Si(CH3)3(OC(CH3)(CHC(CH3)(O)))* → acac* + Si(CH3)3* on Ru(0001), acac: acetylacetonate
functional: RPBE//rev-vdW-DF2
remark: not checked against measurements
reaction energy (each species adsorbed separately): 0.04 eV

cristobalite-like germanium diselenide (space group I-42d), interstitial Cl (Cl_i), using elemental reference phases for the atomic chemical potentials
functional: r²SCAN+rVV10 with HSE06 band edges
remark: a lower state may be missing; not checked against measurements
formation energy with Fermi level in mid gap: 0.86 eV
most stable charge with Fermi level in mid gap: 1 e

amorphous 1:1:2 indium-gallium-zinc oxide, O atom (neighbours Zn at 1.92 Å (which has 4 O), Zn at 1.96 Å (3 O), In at 2.17 Å (5 O), In at 2.29 Å (6 O); 3.41 Å from the defect) at an O vacancy holding one H (charge -1; as H on metal; the missing O was bonded to 1 In, 1 Ga and 2 Zn; nearest metals Zn at 1.9 Å, Zn at 1.9 Å, In at 2.5 Å, Ga at 2.9 Å and In at 3.4 Å)
functional: LAK on r²SCAN geometries
remark: such values missed their lab check; a learned potential made the glass; it may ionize in a larger cell; metals trap two of the electrons, and in HSE06 such forms are almost never as stable as charge +1; includes a lasting rearrangement of the glass
quadrupole coupling C_Q of ¹⁷O: 2.02 MHz
field-gradient asymmetry η: 0.33

Sc5Rh2In4 (space group Pbam), at the r2SCAN equilibrium geometry, lattice constants ordered c < a < b
functional: LAK + Boltzmann transport with a constant mean free path
remark: the same calculation in r2SCAN missed its lab check; a component's sign depends on the scattering that is assumed; so anisotropic that a polycrystal's value can lie far from the mean
ordinary weak-field Hall coefficient at 295 K (negative if electron-like) (field along a): -0.057 ×10⁻¹⁰ m³/C
ordinary weak-field Hall coefficient at 295 K (negative if electron-like) (field along b): 0.480 ×10⁻¹⁰ m³/C
ordinary weak-field Hall coefficient at 295 K (negative if electron-like) (field along c): -5.39 ×10⁻¹⁰ m³/C
ordinary weak-field Hall coefficient at 295 K (negative if electron-like) (averaged over directions): -1.66 ×10⁻¹⁰ m³/C

amorphous InGaZnO4, In atom (bonded to 5 O; 3.42 Å from the defect) at an O vacancy holding two H (charge +2; as one H on metal and a hydroxyl; the missing O was bonded to 2 In and 1 Ga; nearest metals Ga at 1.8 Å, In at 2.1 Å, In at 3.0 Å, Ga at 3.7 Å and Ga at 3.7 Å)
functional: HSE06 on r²SCAN geometries
remark: such values missed their lab check, which had only other elements; a learned potential made the glass
quadrupole coupling C_Q of ¹¹⁵In: 131 MHz

clean W(110), tetrakis(ethylmethylamido)hafnium adsorbed on a full inhibitor layer of acetic acid (bound by AcOH → C2H3O2* + ½ H2; 7.4 per nm²), less one molecule per cell,, 1.48 nm² surface unit cell, gas-phase pressure of 10 Pa
functional: transition-state theory on r²SCAN+rVV10
remark: not checked against measurements; with estimated vibrations
log10 of the equilibrium fractional coverage by the intact molecule, ignoring reactions (250 °C): -11.7

tetragonal P4mm PbTiO3(001) ferroelectric capacitor with V(001) electrodes under short-circuit boundary conditions, 16 cation planes thick, ending in TiO2 below and PbO above, bcc V strained to fit the film, abrupt single-domain model, polarized toward the top interface, planes counted from the interface that the polarization points away from
functional: r²SCAN+rVV10
remark: not checked against measurements; the electrode is strained by up to 7.9%
out-of-plane polar cation-anion offset in cation plane 13: 0.36 Å
out-of-plane polar cation-anion offset in cation plane 14: 0.46 Å
out-of-plane polar cation-anion offset in cation plane 15: 0.41 Å
out-of-plane polar cation-anion offset in cation plane 16: 0.09 Å

boron nitride (space group F-43m), Se substituting for N at an intrinsic stacking fault (ISF) on (111), net charge +1 e
functional: PBEsol on r²SCAN geometries
remark: not checked against measurements
segregation energy (on the site nearest the fault plane, negative if bound, from the side of the polar fault on which the guest's energy is lower): -0.170 eV
segregation energy (on the lowest site near the fault, negative if bound, from the side of the polar fault on which the guest's energy is lower): -0.185 eV

nitrided SiO2 on Si0.75Ge0.25(110) strained to Si, Si atom (bonded to 3 Si at 2.35 to 2.36 Å and 1 Ge at 2.38 Å; 8.7 Å into the Si0.75Ge0.25 from the interface) in a stack
functional: HSE06
remark: one small model of the interface
intrinsic-atomic-orbital (IAO) charge of Si (ground state): 0.02 e

amorphous SiOCN with 11 at.% H (Si40O40N18C10H14 model), reaction Si-C + HF → Si-F + H-C of one molecule with one Si-C bond, at one 1.84 Å bond picked for a low transition state, with the attacked Si bonded to 2 O, 1 N and 1 C, and the leaving C to 4 Si at angles of 96°, 103° and 119° to the bond, with the molecule beside it, before it reacts
functional: r²SCAN+rVV10
remark: the glass is a bond-switching model
distance from the attacked Si to the leaving C: 1.84 Å
distance from the attacked Si to the molecule's F: 6.29 Å
distance from the molecule's F to the transferred H: 0.95 Å
distance from the leaving C to the transferred H: 7.18 Å

InMe3 adsorbed on bare monoclinic HfO2(001), molecular adsorbate, areal density 0.95 nm⁻²
functional: ωB97M-V//r²SCAN+rVV10
remark: not checked against measurements; the surface is metastable, as it has a lower form
adsorption energy (negative if bound): -1.69 eV

the gas-phase reaction BiH2I → BiH + HI
functional: r²SCAN-D4//PBE0-D3(BJ)
remark: not checked against measurements; spin-orbit coupling is treated only roughly
reaction enthalpy at 298 K: 106.3 kJ/mol

surface reaction MoO2Br2(ads) + B(ads) → MoO2Br(ads) + BBr(ads) on Mo(110)
functional: harmonic transition-state theory on optB88-vdW//rev-vdW-DF2
remark: the same calculation in rev-vdW-DF2 missed its lab check on barriers
log10 of the forward rate constant in s⁻¹ (200 °C, per site at unit coverages): 1.8
log10 of the forward rate constant in s⁻¹ (300 °C, per site at unit coverages): 3.7
log10 of the forward rate constant in s⁻¹ (400 °C, per site at unit coverages): 5.1
log10 of the backward rate constant in s⁻¹ (300 °C, per site at unit coverages): 8.7

Ga-substituted rutile TiO2 (8-f.u. supercell, 2 Ga_Ti, 1 oxygen vacancy), lowest-energy configuration found, (101) film epitaxially strained to MoO2, space group P1, ideal rutile axes, single domain at 0 K and constant strain
functional: LDA
remark: the same calculation in r2SCAN+rVV10 missed its lab check; for one orientation of the dopants; r2SCAN+rVV10 missed a lab check of how strain shifts anatase's soft mode; undoped rutile TiO2 comes out much too soft
polarization induced by 1 MV/cm (normal to the film, in the softer sense): 4.58 μC/cm²
energy density stored at 1 MV/cm (normal to the film, in the softer sense): 2.31 J/cm³

N vacancy near the interface of Si3N4 on polar Al0.25Ga0.75N surfaces, 1.8 Å from the N-face Al0.25Ga0.75N (000-1) interface (interface 2) into the amorphous Si3N4, bonded to 3 Si, EF at the Al0.25Ga0.75N VBM, N2-molecule reservoir
functional: HSE06
remark: one site in one model; the carrier is trapped on other atoms nearby; not checked against measurements
formation energy (charge 0): 3.57 eV

zinc-blende Si0.5Ge0.5, N hopping between interstitial positions, an ordered alloy, path: the lowest for long-range travel, charge -1
functional: HSE06
remark: not checked against measurements
lowest principal value of the saddle's elastic dipole less the ground state's orientation average (positive if it expands the crystal): -14.0 eV
middle principal value of the saddle's elastic dipole less the ground state's orientation average (positive if it expands the crystal): 0.6 eV
highest principal value of the saddle's elastic dipole less the ground state's orientation average (positive if it expands the crystal): 11.6 eV

an O vacancy holding one H in amorphous In2O3, charge -1, with H bonded to In at 1.85 Å, In at 2.02 Å, and 2.54 Å from the nearest O
functional: r2SCAN
remark: a learned potential made the glass; this method's wavenumbers just missed their lab check
highest harmonic wavenumber of H: 1364 cm-1
Bader charge of H: -0.48 e

ordered Hf0.5Zr0.5O2 (space group Pc), N at the O position complexed with a vacant O site (NO–VO), polar orthorhombic phase, Hf and Zr in alternate (001) planes, charge +1, on the O site with 2 Hf at 2.04 to 2.13 Å and 1 Zr at 2.17 Å and the O site with 2 Hf at 2.13 to 2.25 Å and 2 Zr at 2.13 to 2.26 Å, atom: Zr with 5 O at 2.06 to 2.17 Å and 1 N at 2.13 Å, 2.1 Å from the defect
functional: PBEsol ΔSCF on r²SCAN geometries
remark: such values missed their lab check, which had only other elements
core-level Zr 3d binding-energy shift (relative to the perfect crystal): -0.24 eV

a-In-Zn-O (cation ratio In:Zn = 1:5), O atom (bonded to 1 In and 3 Zn; 3.01 Å from the defect) at an O vacancy holding one H (charge +1; as H on metal; the missing O was bonded to 4 Zn; nearest metals Zn at 1.8 Å, Zn at 1.8 Å, Zn at 2.4 Å, Zn at 2.9 Å and Zn at 3.1 Å)
functional: HSE06 on r²SCAN geometries
remark: such values missed their lab check; a learned potential made the glass
quadrupole coupling C_Q of ¹⁷O: -3.14 MHz

Ru2Si (space group Pnma), single Ru self-diffusion hop by the vacancy mechanism, migration path of length 2.73 Å and fractional vector [0.15, 0, -0.35], initial site Ru 4c with closest neighbor Si at 2.45 Å, final site Ru 4c with closest neighbor Si at 2.44 Å
functional: RPBE
remark: not checked against measurements
energy barrier: 1.99 eV
energy barrier of the reverse jump: 1.81 eV

surface decomposition of SiI3CH3* to SiI2CH3* + I* on the Si termination of TiSi2(111) in the C54 phase
functional: optB88-vdW//rev-vdW-DF2
remark: not checked against measurements
reaction energy (each species adsorbed separately): -0.96 eV

H-Ge(100) surface (2×1, 1 H on each dimer atom), etch step (*Ge)2(*GeH)GeH + H2O(g) + H2O(g) → (*Ge)2GeH(OH) + *GeH2 + H2O(g) (H2O breaking the Ge-Ge dimer bond, with a second H2O as the proton's relay), 1.28 nm² slab model
functional: HSE06-D3(BJ)//r²SCAN+rVV10 with a ωB97M-V cluster correction
remark: r2SCAN+rVV10 missed its lab check on barriers
activation barrier (from the adsorbed state): 1.29 eV
transition-state energy (relative to the separated reactants): 0.75 eV
reverse barrier (from the adsorbed products): 1.07 eV
overall barrier (largest rise from any state to a later one, desorption included): 1.29 eV

polar orthorhombic (Pca21) ZrO2 with In on 6.25% of the cation sites and compensating vacancies on 1.56% of the O sites, biaxially strained (+2%) (001) film, one Zr30In2O63 special quasi-random supercell, monodomain state, direction 1 the long axis and direction 3 the polar axis, with P measured from fluorite
functional: PBEsol
remark: not checked against measurements
piezoelectric constant e33: -1.90 C/m²
piezoelectric constant e31: -2.63 C/m²
piezoelectric constant e32: -1.83 C/m²
piezoelectric constant e15: -0.43 C/m²
piezoelectric constant e24: 0.59 C/m²

a 5-atom Rh cluster on θ-TaN(0001), with a full layer of NH in the places of the next N, unreacted with the surface
functional: RPBE
remark: the same calculation in r2SCAN+rVV10 missed its lab check; a lower flat form between the capping groups may have been missed; an idealized termination
energy of the heaped or upright form less the flat-lying form: -1.46 eV